| crystal | system | method | remark | silicon partial atomic charge (IAO scheme, ground state) [e] |
|---|---|---|---|---|
| SiO2 on Si(111) | Si atom (bonded to 3 Si at 2.37 to 2.38 Å; 0.0 Å from the defect's centre; 0.3 Å into the Si from the interface) at a Si dangling bond (backed by three Si, a centre of the Pb family) (charge -1; 0.3 Å into the Si from the interface) in a stack | HSE06 | one small model of the interface | -0.27 |
| SiO2/4H-SiC structure (polar faces) after nitridation | Si atom (bonded to 3 O at 1.63 to 1.64 Å and 1 N at 1.75 Å; 2.5 Å into the amorphous SiO2 from the interface at the Si face (0001) of 4H-SiC) in a stack | HSE06 | one small model of the interface | 1.72 |
| HfSiO4/Si(001) interface | Si atom (bonded to 3 Si at 2.29 to 2.38 Å; 0.0 Å from the defect's centre; 1.0 Å into the Si from the interface) at a Si dangling bond (backed by three Si) (charge +1; 1.0 Å into the Si from the interface) in a stack | HSE06 | one small model of the interface | 0.24 |